Computed values

Crystal; Space group; System; Functional; Remark; Result
atomic H coadsorbed with a pre-existing N adlayer (5.4 atoms nm⁻²) on Si-terminated CoSi2(111); -; 1.12 nm² cell; optB88-vdW//rev-vdW-DF2; "the same calculation in rev-vdW-DF2 missed its lab check on clean surfaces; the surface itself rearranges; the layer rearranges into a lower form than its reference; may include a further rebuilding of the surface; the layer is metastable"; "energy of formation from H2(g) -0.16 eV; change in adsorption energy relative to the clean surface (positive = weaker binding) 0.15 eV"
gas-phase dissociation RhCp(CO)(thf)⁻ (in loosely held pieces) → RhCp(CO)⁻ + THF; -; thf: tetrahydrofuran; ωB97M-V//ωB97X-D3(BJ); not checked against measurements; reaction energy for dissociation at 0 K 0.36 eV
non-crystalline In-Zn oxide of metal composition In:Zn = 1:2; -; "In atom (bonded to 6 O; 3.95 Å from the defect) at interstitial H (charge +1; as a hydroxyl; nearest metals Zn at 2.3 Å, Zn at 2.4 Å, In at 2.5 Å, Zn at 2.5 Å and Zn at 2.6 Å)"; LAK on r2SCAN geometries; "such values missed their lab check, which had only other elements; a learned potential made the glass"; ¹¹⁵In nuclear quadrupole coupling constant (C_Q) 216 MHz
diamond (carbon); -; Be–N defect pair (BeC–NC), charge +1, spin 1, about C3v symmetry, nucleus: C with 4 C at 1.53 to 1.55 Å, 2.42 Å from the atom with the most spin, mean of 3 alike; PBEsol on HSE06 geometries; -; "carbon-13 contact hyperfine coupling 4.17 MHz; dipolar part of the ¹³C hyperfine interaction, (A∥ − A_iso)/2 1.87 MHz; Voronoi spin population of the atom 0.027 electrons"
gaseous SeHEt; -; name: ethylhydridoselenium; binary-encounter-Bethe (BEB) theory on G0W0 levels//ωB97X-D3(BJ); not checked against measurements; electron energy at the ionization cross section maximum 64 eV
InGaZnO4; P2/m; Sn on Ga's site next to interstitial F, with its cations ordered, net spin 1 μB at charge +1 and 0 μB at charge 0; r²SCAN; one charge would lose its carrier to a band; "configuration coordinate displacement ΔQ for the +1/0 transition 4.67 amu^½ Å; largest atom displacement on changing charge state, +1/0 0.54 Å"
W(110) with 0.9 F/nm² on the terrace; -; etch step *WF5 + *F → WF6(g) (the W is an adatom, and takes F from the terrace), 1.13 nm² cell; rev-vdW-DF2//r2SCAN+rVV10; "not checked against measurements; a higher saddle may lie on the way; its electronic state is in doubt; the initial surface has a lower form; the path was followed in a higher electronic state; the saddle may be that of another motion"; activation energy barrier 1.90 eV
gas-phase ligand-exchange reaction WH3(O)F + BH3 → WH4(O) + BH2F; -; -; ωB97M-V//ωB97X-D3(BJ); not checked against measurements; "enthalpy of reaction at 298 K 47.1 kJ/mol; reaction Gibbs energy Δ_rG at 100 °C and 1 bar 40.4 kJ/mol; reaction Gibbs energy Δ_rG at 200 °C and 1 bar 38.8 kJ/mol; reaction Gibbs energy Δ_rG at 300 °C and 1 bar 37.2 kJ/mol; reaction Gibbs energy Δ_rG at 400 °C and 1 bar 35.6 kJ/mol"
GaP (F-43m) at 6.25% Zn occupancy of the Ga site (1.5×10²¹ Zn atoms per cm³); -; periodic array of neutral dopants, at the undoped r2SCAN lattice, no spin-orbit coupling; LAK on r2SCAN geometries; not checked against measurements; "E_F depth below E_V (undoped host in the RBA, same hole density p) 0.324 eV; DOS at the Fermi level in the rigid-band approximation (undoped host, same hole density) 7.6e+21 per eV per cm³"
the aqueous cleavage of the Si-N bond of Si(NHSiH3)2(OH)-NHSiH3 (a cluster model of silicon nitride) by acetic acid; -; 3 further explicit waters, etchant at 1 mol/L, associative path; PBE0-D3(BJ)/SMD//B3LYP-D4; "this method missed its lab check; the change with temperature is unreliable; ωB97M-V's Si-N barriers are far below those from measured etch rates"; common logarithm of the transition-state theory (TST) rate per bond per second in 1 molar etchant at 80 °C 2.9
the reaction Mo(acac)3* → Mo(CH3C(O)CC(CH3)O)(acac)2* + H* on Mo(110) precovered with 24.0 B per nm²; -; 1.75 nm² cell, acac: acetylacetonate; r2SCAN+rVV10//rev-vdW-DF2; "the same calculation in rev-vdW-DF2 missed its lab check on clean surfaces' barriers; the search may have missed a lower arrangement of the layer; the clean surface was searched harder than the layer; it binds differently on the clean surface"; transition-state destabilisation relative to the clean surface, both energies referenced to the gas (positive = less stable) 5.52 eV
tantalum diboride (TaB2); P6/mmm; La diffusion via vacancies, on Ta's site, paired with a vacancy of Ta; PBEsol on r2SCAN geometries; the same calculation in r2SCAN missed its lab check; E_a for diffusion at constant c_v 6.21 eV
(001)-oriented polar orthorhombic ZrO2 (space group Pca2_1) between short-circuited titanium-terminated TiN(111) electrodes; -; 8 cation planes thick, rock-salt TiN strained to fit the film, abrupt single-domain model, polarization counted from cubic fluorite, with 1/2 N added for each outermost cation at its top interface, polarized toward the top interface; spin-polarized r2SCAN+rVV10 on geometries relaxed without spin; "not checked against measurements; includes any change in the interface's reconstruction"; formation energy with respect to the stoichiometric interface and N2 at 0 K, without corrections -4.15 eV per N added
α-cristobalite SiO2(101) with 4.9 single silanols per nm²; -; "band of the skeletal bend at N bonded to two C, Hf and N (mixed with the skeletal bend at Hf bonded to two Cl, two N and two O; 2 modes per cell) at the reacting site after the step O-HfCl3* + Me2NNH2 → O-HfCl2(NHNMe2)* + HCl (earlier: HfCl4 binds at O-H and loses Cl as HCl), 1.6 nm² cell"; rev-vdW-DF2; "not checked against measurements; the product may have lower forms"; IR intensity per cell with the field normal to the surface 13 km/mol
amorphous In-Ga-Zn oxide (In:Ga:Zn = 2:1:3); -; "O atom (bonded to 1 In and 2 Ga; 3.04 Å from the defect) at interstitial H (charge -1; as a hydroxyl; nearest metals Zn at 2.3 Å, In at 2.5 Å, Zn at 2.6 Å, In at 2.8 Å and In at 2.8 Å)"; HSE06 on r2SCAN geometries; "such values missed their lab check; a learned potential made the glass; it may ionize in a larger cell; metals trap two of the electrons, and in HSE06 such forms are almost never as stable as charge +1"; NQCC C_Q for ¹⁷O 5.18 MHz
fluorinated α-phase Al2O3(0001) with 15.3 F per square nanometre; -; "ligand transfer F* + TiCl4 → Cl* + TiFCl3, which hands Cl to a top Al atom (originally bonded to 3 O and 3 F; already with 1 Cl in place of as many F), 1.37 nm² cell"; RPBE//r2SCAN+rVV10; "not checked against measurements; a surface atom is also pulled from its site; the product has a lower form"; "ΔE_rxn (separated reactants → separated products) 1.00 eV; energy of the desorbed gaseous product relative to its adsorbed state -0.58 eV"
amorphous Si3N4 surface with 4.3 F/nm² and 4.3 NH/nm²; -; etch step (*N)2(*NH)SiF + HF(g) + HF(g) → (*N)2SiF2···*NH2 + HF(g) (HF adding across the Si-N back bond (to *NH), with a second HF as the proton's relay), at the Si that starts bonded to F at 1.59, N at 1.69, N at 1.80 and N at 1.84 Å, 1.16 nm² cell; r2SCAN+rVV10; "its edge-sharing tetrahedra may be unusually reactive; one patch of a glass that a learned potential made; one site of one small amorphous model; other bonds change too; the surface is metastable, as it has a lower form"; ZPVE term in ΔE_r (sep. reactants → sep. products) 0.15 eV
molybdenum mononitride (MoN); Pnma; Zr solute, rich limits set by the pure elements or spontaneous vacancies, ignoring other compounds; r²SCAN; "this method missed its lab check; the perfect host can distort, which makes this less sure; this route is in doubt"; "activation energy for Mo-vacancy-mediated diffusion at equilibrium under Mo-rich conditions, referenced to the most stable site 3.57 eV; Q (V_Mo mechanism, equilibrium, N-rich, from the most stable site) 2.54 eV"
non-crystalline Ga-Zn oxide of metal composition Ga:Zn = 5:1; -; "O atom (neighbours Ga at 1.89 Å (which has 4 O), Ga at 1.92 Å (5 O), Zn at 1.92 Å (4 O); H at 2.25 Å; 2.25 Å from the defect) at interstitial H (charge -1; as H on metal; nearest metals Ga at 1.6 Å, Ga at 1.7 Å, Ga at 2.8 Å, Ga at 3.0 Å and Ga at 3.1 Å)"; LAK ΔSCF on r2SCAN geometries; "not checked against measurements; a learned potential made the glass; usually not the lowest form at this charge; without the cell's charged background, about 0.2 eV higher per unit of positive charge"; O 1s binding energy relative to the average for oxygen in the defect-free film -0.96 eV
HfF4(100); -; "ligand transfer F* + BCl3 → Cl* + BFCl2, which hands Cl to a top Hf atom (originally bonded to 6 F; already with 1 Cl in place of as many F), 1.52 nm² cell"; RPBE//r2SCAN+rVV10; "r2SCAN+rVV10 missed its lab check on barriers; a more strongly bound state lies off this path; no saddle was found"; highest overall barrier between any state and a later state, with the desorption step counted 0.88 eV
hafnon (hafnium(IV) silicate); -; Sc dopant on a Hf site (ScHf), charge +1, spin 1, about C1 symmetry, nucleus: O with 1 Si at 1.67 Å, 1 Hf at 2.15 Å and 1 Sc at 2.77 Å, 2.87 Å from the atom with the most spin; r2SCAN on HSE06 geometries; a lower, rearranged state exists; "¹⁷O quadrupole coupling constant -8.72 MHz; Voronoi spin population of the atom 0.555 electrons"
zircon (ZrSiO4); -; La–vacancy defect pair (LaZr–VO), charge 0, spin 1/2, about Cs symmetry, nucleus: O with 1 Si at 1.61 Å and 2 Zr at 2.15 to 2.31 Å, 1.61 Å from the atom with the most spin, mean of 2 alike; HSE06; this charge is never the stable one; p-projected spin magnetization within the atom's PAW sphere 0.045 electrons
hydroxylated rutile SnO2 (110) surface with terminal and bridging OH densities of 4.7 and 4.7 nm⁻² respectively; -; reaction O-H* + TiCl4 → O-TiCl3* + HCl (first ligand exchange), 1.29 nm² cell; HSE06-D3(BJ)//r2SCAN+rVV10; "r2SCAN+rVV10 missed its lab check on barriers; includes a rearrangement after desorption; sensitive to the slab's thickness; the saddle may be that of another motion"; energetic span δE, max(E_j − E_i) with state j after state i, desorption included 1.01 eV
SiH2I2 adsorbed on Si/Ti-terminated Ti5Si3(0001); -; -; optB88-vdW//rev-vdW-DF2; "the same calculation in rev-vdW-DF2 missed its lab check on binding energies; the program warned about an electronic state; an adsorbate has partly split; some starts fell apart, so it may be short-lived"; "harmonic free energy of adsorption at 10 Pa and 200 °C -1.80 eV; harmonic free energy of adsorption at 10 Pa and 300 °C -1.53 eV; harmonic free energy of adsorption at 10 Pa and 400 °C -1.27 eV"